First-principles data

Crystal	System	Method	Remark	Result
glassy Ga₂O₃	Ga atom (bonded to 5 O at 1.82 to 2.23 Å), defect-free, quenched sample 1	DFT (r2SCAN)	such values missed their lab check; a learned potential made the glass; the sign means little, as η is near 1	C_Q(⁷¹Ga) -11.2 MHz; electric-field-gradient (EFG) asymmetry η 0.99
amorphous In-Ga-Zn oxide (In:Ga:Zn = 2:2:1)	Ga atom (bonded to 4 O; 2.17 Å from the defect) at interstitial H (charge +1; as a hydroxyl; nearest metals Ga at 2.2 Å, Ga at 2.5 Å, Ga at 2.7 Å, In at 2.8 Å and Ga at 3.3 Å)	DFT (r2SCAN)	such values missed their lab check; a learned potential made the glass	C_Q(⁷¹Ga) 13.0 MHz; electric-field-gradient (EFG) asymmetry η 0.38
amorphous indium gallium zinc oxide with an atomic ratio of In:Ga:Zn = 1:2:1	Ga atom (bonded to 5 O; 3.43 Å from the defect) at interstitial H (charge -1; as H on metal; nearest metals Ga at 1.6 Å, Zn at 2.1 Å, Ga at 2.7 Å, Ga at 3.1 Å and Ga at 3.2 Å)	HSE06 on r²SCAN geometries	such values missed their lab check; a learned potential made the glass; usually not the lowest form at this charge; includes a lasting rearrangement of the glass	C_Q(⁷¹Ga) -21.0 MHz
amorphous indium gallium zinc oxide with an atomic ratio of In:Ga:Zn = 1:3:2	Ga atom (bonded to 4 O and 1 H; to 5 O without the defect; 1.82 Å from the defect) at an O vacancy holding two H (charge 0; as two H on metals; the missing O was bonded to 1 Ga and 3 Zn; nearest metals Ga at 1.8 Å, Zn at 2.0 Å, Zn at 2.2 Å, Zn at 2.2 Å and Ga at 3.0 Å)	LAK on r²SCAN geometries	such values missed their lab check; a learned potential made the glass	C_Q(⁷¹Ga) 20.5 MHz
amorphous phase of InGaZnO₄ (3 K/ps quench)	Ga atom (bonded to 6 O at 1.95 to 2.05 Å), defect-free, quenched sample 5	r²SCAN with semicore states	such values missed their lab check; a learned potential made the glass; the sign means little, as η is near 1	C_Q(⁷¹Ga) -7.9 MHz
a-GaZnO (Ga:Zn = 1:5)	Ga atom (bonded to 4 O; 3.65 Å from the defect) at an O vacancy holding one H (charge +1; as H on metal; the missing O was bonded to 1 Ga and 3 Zn; nearest metals Zn at 1.5 Å, Zn at 2.1 Å, Zn at 2.1 Å, Ga at 2.4 Å and Zn at 3.4 Å)	LAK on r²SCAN geometries	such values missed their lab check; a learned potential made the glass; the sign means little, as η is near 1	C_Q(⁷¹Ga) -5.6 MHz
a-InGaO (In:Ga = 1:2)	Ga atom (bonded to 4 O; 3.55 Å from the defect) at an O vacancy holding one H (charge -1; as H on metal; the missing O was bonded to 1 In and 3 Ga; nearest metals In at 2.0 Å, Ga at 2.1 Å, Ga at 2.2 Å, Ga at 2.4 Å and Ga at 3.2 Å)	HSE06 on r²SCAN geometries	such values missed their lab check; a learned potential made the glass; metals trap two of the electrons, and in HSE06 such forms are almost never as stable as charge +1	C_Q(⁷¹Ga) 17.2 MHz
amorphous Ga-Zn oxide (Ga:Zn = 1:2)	Ga atom (bonded to 4 O; 3.95 Å from the defect) at interstitial H (charge +1; as a hydroxyl; nearest metals Ga at 2.4 Å, Zn at 2.5 Å, Zn at 2.5 Å, Zn at 2.6 Å and Zn at 2.8 Å)	LAK on r²SCAN geometries	such values missed their lab check; a learned potential made the glass; includes a lasting rearrangement of the glass	C_Q(⁷¹Ga) 25.2 MHz
amorphous Ga-Zn oxide (Ga:Zn = 2:1)	Ga atom (bonded to 4 O; 3.39 Å from the defect) at an O vacancy (charge 0; the missing O was bonded to 3 Ga; nearest metals Ga at 1.6 Å, Ga at 1.7 Å, Ga at 2.4 Å, Ga at 2.8 Å and Zn at 3.1 Å)	HSE06 on r²SCAN geometries	such values missed their lab check; a learned potential made the glass; includes a lasting rearrangement of the glass	C_Q(⁷¹Ga) 17.1 MHz
amorphous indium gallium zinc oxide with an atomic ratio of In:Ga:Zn = 1:4:1	Ga atom (bonded to 5 O; to 4 O without the defect; 3.91 Å from the defect) at an O vacancy (charge 0; the missing O was bonded to 3 Ga; nearest metals Ga at 1.4 Å, Ga at 1.6 Å, Ga at 2.1 Å, Ga at 2.8 Å and Ga at 3.4 Å)	LAK on r²SCAN geometries	such values missed their lab check; a learned potential made the glass	C_Q(⁷¹Ga) 16.9 MHz
amorphous indium gallium zinc oxide with an atomic ratio of In:Ga:Zn = 1:3:6	Ga atom (bonded to 4 O; 3.15 Å from the defect) at an O vacancy holding one H (charge -1; as H on metal; the missing O was bonded to 1 In and 2 Zn; nearest metals Zn at 1.8 Å, In at 2.1 Å, Zn at 2.8 Å, Zn at 2.8 Å and Zn at 3.0 Å)	HSE06 on r²SCAN geometries	such values missed their lab check; a learned potential made the glass; it may ionize in a larger cell; metals trap two of the electrons, and in HSE06 such forms are almost never as stable as charge +1	C_Q(⁷¹Ga) -9.0 MHz
amorphous indium gallium zinc oxide with an atomic ratio of In:Ga:Zn = 4:1:1	Ga atom (bonded to 5 O at 1.93 to 2.00 Å), defect-free, quenched sample 1	HSE06 on r²SCAN geometries	such values missed their lab check; a learned potential made the glass	C_Q(⁷¹Ga) 27.0 MHz